Simulation summary

crystal & space group & system & method & remark & result \\
\hline
SrNiSi & P4/nmm & - & r2SCAN meta-GGA & - & D(E) averaged from about 0.4 eV below to about 0.4 eV above E$_F$ 0.645 states/eV per atom; frequency of the highest optical mode at Γ in the computed cell 360.4 cm^-1 \\
HfZr$_5$C$_3$N$_3$ & P3m1 & using the HfNb$_5$C$_3$N$_3$ cell parameters & AM05 & - & D(E) averaged from about 0.4 eV below to about 0.4 eV above E$_F$ 0.241 states/eV per atom \\
Pt$_9$CdIn$_2$ & P$\bar{3}$m1 & - & HSE06 hybrid DFT & - & D(E) averaged from about 0.4 eV below to about 0.4 eV above E$_F$ 0.594 states/eV per atom; frequency of the highest optical mode at Γ in the computed cell 187.4 cm^-1; mixing enthalpy with respect to Pm$\bar{3}$m Pt$_3$In and Pm$\bar{3}$m Pt$_3$Cd 0.133 meV/atom \\
ordered HfTa$_{0.5}$Nb$_{0.5}$Si$_{0.5}$Ge$_{0.5}$ & C2/c & - & DFT (PBEsol) & doubtful: it relaxed to a cell whose proportions differ from the given one's by over 8% & D(E) averaged from about 0.4 eV below to about 0.4 eV above E$_F$ 0.484 states/eV per atom; frequency of the highest optical mode at Γ in the computed cell 363.3 cm^-1; mixing enthalpy with respect to Immm Hf$_2$TaNbGe$_2$ and Immm Hf$_2$TaNbSi$_2$ 0.33 meV/atom \\
Y$_2$ScRh$_3$Ni$_3$In$_3$ & Imm2 & +0.5% (010) biaxial strain & r2SCAN meta-GGA & - & D(E) averaged from about 0.4 eV below to about 0.4 eV above E$_F$ 0.641 states/eV per atom; E$_{strained}$ − E$_{unstrained}$ 0.536 meV/atom; average in-plane normal stress (+ tensile, − compressive) 0.938 GPa \\
NbRu$_2$RhAl$_2$ & P2/m & - & HISS & - & D(E) averaged from about 0.4 eV below to about 0.4 eV above E$_F$ 0.090 states/eV per atom \\
Mg2Zn4Sb3As & Cm & - & DFT-LDA & - & D(E) averaged from about 0.4 eV below to about 0.4 eV above E$_F$ 0.187 states/eV per atom \\
K$_2$AgF$_5$ & P4/mmm & - & DFT-LDA & - & D(E) averaged from about 0.4 eV below to about 0.4 eV above E$_F$ 0.396 states/eV per atom; Voigt–Reuss–Hill shear modulus 9.00 GPa; Young's modulus (Voigt–Reuss–Hill average) 24.71 GPa; elastic stiffness constant C$_{11}$ 53.31 GPa; elastic stiffness constant C$_{12}$ 11.52 GPa; elastic stiffness constant C$_{13}$ 20.16 GPa \\
Ca10CuAg & I4/mmm & -1.2% biaxial strain in the (110) plane & DFT (PBEsol) & - & D(E) averaged from about 0.4 eV below to about 0.4 eV above E$_F$ 1.024 states/eV per atom; E$_{strained}$ − E$_{unstrained}$ 1.299 meV/atom; average in-plane normal stress (+ tensile, − compressive) -0.571 GPa \\
VPt & P4/nmm & - & WC & - & D(E) averaged from about 0.4 eV below to about 0.4 eV above E$_F$ 0.910 states/eV per atom \\
Cu4SnPbTe6 & Cm & - & HSE06 hybrid DFT & - & D(E) averaged from about 0.4 eV below to about 0.4 eV above E$_F$ 0.138 states/eV per atom; Voigt–Reuss–Hill shear modulus 21.12 GPa; Young's modulus (Voigt–Reuss–Hill average) 54.98 GPa; frequency of the highest optical mode at Γ in the computed cell 191.5 cm^-1; mixing enthalpy with respect to Imm2 Cu$_2$SnTe$_3$ and Imm2 Cu$_2$PbTe$_3$ -0.402 meV/atom; Poisson's ratio (Hill) 0.302 \\
TiSe$_2$ & Pbcn & -1.6% (001) biaxial strain & vdW-DF-C09 & doubtful & D(E) averaged from about 0.4 eV below to about 0.4 eV above E$_F$ 0.414 states/eV per atom \\